Computed values

Task: estimate the r2SCAN result for Dy4MgRu (space group F-43m, No. 216) (remark: 4f moments left out).
Answer: magnetic moment 0.00 μ_B/atom

Q: What does r2SCAN give for SrLa4Pb2GeBi (space group C2/m, No. 12)?
A: The magnetic moment is 0.00 μ_B/atom.

Task: estimate the r2SCAN+rVV10 result for Cd3Sn (space group Pm-3m).
Answer: magnetic moment 0.00 μ_B/atom

Task: estimate the r2SCAN+rVV10 result for La4O4(O2)3 (space group C2/m, No. 12) (remark: the magnetic order is undecided).
Answer: magnetic moment 0.00 μ_B/atom

Q: What does HSEsol give for VO (space group P63/mmc)?
A: The magnetic moment is 0.00 μ_B/atom.

Task: estimate the r2SCAN result for Tl2LaAgTe3 (space group Cmcm).
Answer: magnetic moment 0.00 μ_B/atom

Q: What does r2SCAN+U give for RaUO4 (space group Pbcm, No. 57)?
A: The magnetic moment is 0.00 μ_B/atom.

Q: What does PBEsol give for SrCuZn2 (space group R-3m, No. 166)?
A: The magnetic moment is 0.00 μ_B/atom.

Task: estimate the optB86b-vdW result for Sr2N (space group P-3m1, No. 164).
Answer: magnetic moment 0.00 μ_B/atom

Q: What does r2SCAN give for BaSc2Te4 (space group Pnma, No. 62)?
A: The magnetic moment is 0.00 μ_B/atom.

Task: estimate the r2SCAN result for Na4MgGa10Ge(N3)4N12 (space group Cmc21, No. 36).
Answer: magnetic moment 0.00 μ_B/atom

Task: estimate the HSE06 result for Ra2HfO4 (space group Pbam, No. 55).
Answer: magnetic moment 0.00 μ_B/atom

Q: What does r2SCANh give for Hf3O3N2 (space group Cmcm, No. 63)?
A: The magnetic moment is 0.00 μ_B/atom.

Q: What does r2SCAN give for K2TaSbO6 (space group P4/mmm, No. 123)?
A: The magnetic moment is 0.00 μ_B/atom.

Task: estimate the HSE06 result for In3GaO6 (space group Ia-3).
Answer: magnetic moment 0.00 μ_B/atom

Task: estimate the r2SCAN+rVV10 result for calcite-type ScBO3 (space group R-3c, No. 167).
Answer: magnetic moment 0.00 μ_B/atom

Q: What does r2SCAN+rVV10 give for ScMo2S4Cl3 (space group P312, No. 149)?
A: The magnetic moment is 0.00 μ_B/atom.

Task: estimate the r2SCAN result for Be5CO5 (space group Imm2, No. 44).
Answer: magnetic moment 0.00 μ_B/atom

Task: estimate the r2SCAN result for Tb3PSe2 (space group Immm, No. 71) (remark: 4f moments left out).
Answer: magnetic moment 0.00 μ_B/atom

Task: estimate the r2SCAN result for KSc3Te4 (space group R-3m, No. 166).
Answer: magnetic moment 0.00 μ_B/atom

Q: What does r2SCAN give for Gd2CrN2 (space group I4/mmm, No. 139)?
A: The magnetic moment is 0.00 μ_B/atom.

Q: What does r2SCAN give for MnCoAl2 (space group P4/mmm, No. 123)?
A: The magnetic moment is 0.63 μ_B/atom.

Q: What does r2SCAN give for TlAlGeSiO6 (space group I41/a, No. 88)?
A: The magnetic moment is 0.00 μ_B/atom.

Task: estimate the HSE06 result for Na2AgAlAs2 (space group Ibam).
Answer: magnetic moment 0.00 μ_B/atom